crystal  system  theory  remark  2M_S at R = 0.5 Å  2M_S at R = 1.3 Å  2M_S at R = 1.4 Å
isolated Fe⁰–Cd⁰ atom pair  for the lowest-energy unrestricted determinant found  scalar-relativistic r2SCAN  spin-contaminated, so the true ground state's may differ  0.00  2  2